Simulation summary

[PBEsol, for the best-conducting or the mean polarisation] Pb2 Sn1 Sr1 [#123], wavelength: 532, thickness: 10: energy of the lowest-lying plasmon mode for the most conducting or the mean polarization = 12.16 eV